Calculated properties

Calculations on Be2GeSiN4 (Pc) with DFT-r2SCAN yield a theoretical density of 4.14 g/cm3, a formation energy with respect to competing phases of 3 meV atom⁻¹ and a cohesive energy of 5.49 eV atom⁻¹.

Calculations on Bi4Pb5 (C2/m) with r²SCAN+rVV10 yield a theoretical density of 10.75 g/cm3, a formation energy with respect to competing phases of 43 meV atom⁻¹, a cohesive energy of 2.81 eV atom⁻¹ and a density of states at the Fermi level of 0.46 per eV per atom.

Calculations on CaSbO3 (R3) with DFT-r2SCAN yield a theoretical density of 5.00 g/cm3, a formation energy with respect to competing phases of 132 meV atom⁻¹ and a cohesive energy of 4.82 eV atom⁻¹.

With DFT-r2SCAN, we obtain for ScRa5O6 (C2/m) a theoretical density of 8.59 g/cm3, a formation energy with respect to competing phases of 139 meV atom⁻¹, a cohesive energy of 4.96 eV atom⁻¹ and a density of states at the Fermi level of 0.18 per eV per atom.

Calculations on lithium metaarsenate (LiAsO3) (R3c) with DFT-r2SCAN yield a theoretical density of 5.04 g/cm3, a formation energy with respect to competing phases of 148 meV atom⁻¹ and a cohesive energy of 4.14 eV atom⁻¹. In the lab, LiAsO3 (C2/c) shows a density of 3.66 g/cm³ (single crystal, pycnometry).

With DFT-r2SCAN, we obtain for tetragonal dimanganese boride a theoretical density of 7.30 g/cm3, a formation energy with respect to competing phases of 40 meV atom⁻¹, a cohesive energy of 4.49 eV atom⁻¹ and a density of states at the Fermi level of 0.30 per eV per atom. Experimentally, it has a density of 7.19 g/cm³ (CuAl2 type, X-ray density, X-ray diffraction).

Calculations on PbAs2O6 (P-31m) with DFT-r2SCAN yield a theoretical density of 6.55 g/cm3, a formation energy with respect to competing phases of -74 meV atom⁻¹ and a cohesive energy of 4.21 eV atom⁻¹. In experiments on PbAs2O6 (P-31m), the density is 6.42 g/cm³ (288 K).

Calculations on Ni47VGe16 (I4/mmm) with DFT-PBEsol yield a theoretical density of 9.36 g/cm3, a formation energy with respect to competing phases of 9 meV atom⁻¹ and a density of states at the Fermi level of 0.46 per eV per atom.

Calculations on VAcO3 (Pm-3m) with DFT-r2SCAN yield a theoretical density of 8.71 g/cm3, a formation energy with respect to competing phases of 7 meV atom⁻¹, a cohesive energy of 6.63 eV atom⁻¹ and a density of states at the Fermi level of 0.21 per eV per atom.

With DFT-r2SCAN, we obtain for WSrN3 (P21/c) a theoretical density of 7.00 g/cm3, a formation energy with respect to competing phases of 85 meV atom⁻¹ and a cohesive energy of 5.62 eV atom⁻¹.

With DFT-r2SCAN, we obtain for Zn4Se3S (R3m) a theoretical density of 5.02 g/cm3 and a formation energy with respect to competing phases of 9 meV atom⁻¹.

With r²SCAN+rVV10, we obtain for Hg4BiS2Cl5 (P21) a theoretical density of 6.18 g/cm3, a formation energy with respect to competing phases of -7 meV atom⁻¹ and a cohesive energy of 2.27 eV atom⁻¹.

Calculations on InRh3Ca2 (R-3m) with DFT-r2SCAN yield a theoretical density of 7.29 g/cm3, a formation energy with respect to competing phases of 9 meV atom⁻¹, a cohesive energy of 4.34 eV atom⁻¹ and a density of states at the Fermi level of 0.52 per eV per atom.

Calculations on Al4FeY (P21/m) with DFT-r2SCAN yield a theoretical density of 4.02 g/cm3, a cohesive energy of 4.20 eV atom⁻¹ and a density of states at the Fermi level of 0.327 per eV per atom.

With DFT-r2SCAN, we obtain for K2Ag4S3 (C2/m) a theoretical density of 4.89 g/cm3, a formation energy with respect to competing phases of -1 meV atom⁻¹ and a cohesive energy of 3.05 eV atom⁻¹.

With DFT-r2SCAN, we obtain for ZnAgSr2 (Amm2) a theoretical density of 4.58 g/cm3, a formation energy with respect to competing phases of 3 meV atom⁻¹, a cohesive energy of 2.22 eV atom⁻¹ and a density of states at the Fermi level of 0.67 per eV per atom.